Computed values

W₄CrFePtCu (space group Pma2)
functional: DFT-r2SCAN
ΔE_f: -0.03 eV/atom

BaV₂S₅ (space group Pmmn)
functional: r2SCAN+rVV10
ΔE_f: -1.33 eV/atom

Mn₄CoGa (space group P4₂/mmc)
functional: DFT-r2SCAN
ΔE_f: -0.22 eV/atom

SrCaMoO₅ (space group P2₁/c)
functional: DFT-r2SCAN
ΔE_f: -2.81 eV/atom

LiBC2O6 (space group I-42d)
functional: DFT-r2SCAN
ΔE_f: -1.69 eV/atom

Ba2ZnCoO4 (space group P3121)
functional: r2SCAN+U
ΔE_f: -2.21 eV/atom

ScNbTcIn (space group I-4m2)
functional: DFT-r2SCAN
ΔE_f: 0.13 eV/atom

LaAl4Si3 (space group P-1)
functional: DFT-r2SCAN
ΔE_f: -0.20 eV/atom